Computed values

formula, symmetry, method, ΔH_f [eV per atom]
Sr2Ca2Sb2O, I4/mmm, HSE, -1.78